* TaCoFrO2F4 in C2: r2SCAN+U shifted to the HSE06 gap refractive index at long wavelengths 1.70, electronic permittivity 2.88, refractive index at 589 nm 1.72, birefringence at long wavelengths 0.096, birefringence at 589 nm 0.109, Abbe number 42
* Fe4CoZnO8 in R3m: DFT-r2SCAN mean spins with what they induce (Co) 2.73 μB
* Mo3YLiO8 in P3m1: DFT-r2SCAN mean spins with what they induce (Mo) 1.53 μB
* SnHfK2Te4 in P2/m: DFT-r2SCAN r2SCAN gap without the coupling 0.09 eV
* GaCs6Sb3 in P21/m: r2SCAN+rVV10 bulk modulus 15 GPa
* AgAl2 in P-3m1: DFT-r2SCAN elastic constant (C11) 144 GPa, elastic constant (C12) 55.7 GPa, elastic constant (C13) 84.9 GPa, elastic constant (C33) 167 GPa, elastic constant (C44) 63.7 GPa, elastic constant (C14) -2.3 GPa
* ScCo3Ge2 in P6/mmm: DFT-r2SCAN net moment 0.00 μB per atom
* IrRbS2 in R3m: DFT-r2SCAN hole mass (in the ab plane) 0.88 m_e, hole mass (along c) 1.9 m_e
* SnCu8 in I4/mmm: DFT-r2SCAN unscreened plasma energy of free electrons 7.79 eV, least unscreened plasma energy over polarisations 7.63 eV, lowest plasmon 11.67 eV, plasmonic quality −ε1/ε2 at 633 nm 2.3, sunlight absorbed by an opaque piece 20 %, daylight through a 10 nm film 45 %
* Ba3SeF3 in R-3: DFT-r2SCAN r2SCAN gap without the coupling 0.50 eV
* C11H12O5 in P-1: r2SCAN+rVV10 mean electron mass 9.90 electron masses
* GaZnZrMg in Pmmm: DFT-r2SCAN interband ε2 (0.5 eV) 26, interband ε2 (0.75 eV) 25, interband ε2 (1 eV) 19, interband ε2 (1.25 eV) 18, interband ε2 (1.5 eV) 16, interband ε2 (2 eV) 15